crystal & space group & system & functional & remark & shortest In-N bond length at the In core [Å] & d_max(In–N) at the In core [Å] \\
\hline
InN & P6₃mc & basal Shockley partial with an angle of 30° between its Burgers vector and line direction, Burgers vector 1/3⟨1-100⟩, line along ⟨11-20⟩, glide plane (0001), core structure: glide set, unreconstructed, dipole array with cores 17 Å apart & r2SCAN & not checked against measurements; the cell has little or no gap, so it may not be converged & 2.08 & 2.25 \\